First-principles data

Q: What does PBEsol give for ZrAg₅Sb (zirconium silver antimonide) (P4/mmm)?
A: The density of states within about 0.2 eV of the Fermi level is 0.655 states/eV per atom.

Q: What does PBEsol give for CaInCl₃ (calcium indium chloride) (Cmcm)?
A: The transverse speed of sound in a polycrystal is 1.752 km/s and the elastic Debye temperature is 193.9 K.

Q: What does BEEF-vdW give for Rb₂CdF₂Br₂ (I4/mmm)?
A: The mean electron mass is 0.48 m_e.

Task: estimate the r2SCAN result for In₂AlGa₃As₄Sb₂ (Cm).
Answer: energy of formation -0.31 eV/atom

Q: What does HSE06 give for Si₃C (P3m1)?
A: The volume is 14.7 Å³/atom.

Task: estimate the r2SCAN result for Mg₂Cd₃Se₃Te₂ (R3m) (-1.2% uniaxial strain parallel to [0001]).
Answer: volume 30.3 Å³/atom

Q: What does PBEsol give for intermetallic AgAl₄ (I4/mmm)?
A: The calculated band gap is 0.00 eV.

Q: What does rMS-RPBEl give for alpha-boron (R3̄m) (+1.5% uniaxial strain parallel to [112̄0])?
A: The calculated band gap is 1.54 eV.
As measured, unstrained B (β-B, R-3m) has a band gap of 1.5 eV.

Q: What does PET-OMat-S (machine-learned potential) give for Ag2ZnSiSSe3 (Cm)?
A: The volume is 24.0 Å³/atom.

Q: What does r2SCAN give for Ca₅Se₄Te (I4/m) (-2% (001) biaxial strain)?
A: The volume is 26.5 Å³/atom.

Task: estimate the r2SCAN result for intermetallic HfGa₂Al₃ (P4̄m2).
Answer: lowest optical phonon at the zone centre (negative if imaginary) 97.44 cm⁻¹

Task: estimate the r2SCAN result for intermetallic Mg₂RuZn (Imm2).
Answer: volume 15.7 Å³/atom

Task: estimate the PET-OMat-S (machine-learned potential) result for ZrPtGeSi (Pmn2₁).
Answer: bulk modulus 108 GPa

Q: What does r2SCAN give for Li₃WO₃F₃ (R3)?
A: The energy of formation is -2.79 eV/atom.

Q: What does SOGGA11 give for intermetallic Ta₂TiW₃ (Cmmm)?
A: The density of states within about 0.2 eV of the Fermi level is 1.096 states/eV per atom.

Task: estimate the PBEsol result for intermetallic HfTi₂In₃ (P3̄m1).
Answer: elastic constant C33 187.7 GPa, elastic constant C44 26.02 GPa, Poisson's ratio (Hill average) 0.356, longitudinal speed of sound in a polycrystal 4.008 km/s, transverse speed of sound in a polycrystal 1.896 km/s and elastic Debye temperature 235.4 K

Q: What does r2SCAN give for HfTiNi₂Si₈ (hafnium titanium nickel silicide) (P2/m)?
A: The mean distance from Ti to its 8 nearest neighbours is 2.676 Å and the mean distance from Hf to its 8 nearest neighbours is 2.708 Å.

Task: estimate the LDA result for YHBrI (P6₃mc).
Answer: energy of formation -1.86 eV/atom

Task: estimate the r2SCAN result for Ba2CN2Br2 (C2/m).
Answer: mean electronic relative permittivity 3.188 and long-wavelength refractive index (mean over directions) 1.785

Q: What does HSE06 give for intermetallic TaAlPt₄ (F4̄3m)?
A: The calculated band gap is 0.00 eV.

Task: estimate the r2SCAN result for YPdAs (yttrium palladium arsenide) (P6₃mc) (remark: without LO-TO splitting).
Answer: top optical phonon 214 cm-1

Task: estimate the M08-HX result for Pb3Hf2SnO9 (P3m1).
Answer: calculated smallest direct gap 6.959 eV

Task: estimate the r2SCAN result for intermetallic BaZnAg₃ (I4mm).
Answer: density 7.301 g/cm³, mean distance to the nearest neighbour 2.808 Å, lattice constant a 4.763 Å, lattice constant c 10.55 Å and mean distance from the Ag site to its first shell of neighbours 2.749 Å

Task: estimate the MS0 result for BeBiO₃ (beryllium bismuth oxide) (R3).
Answer: energy of formation -1.43 eV/atom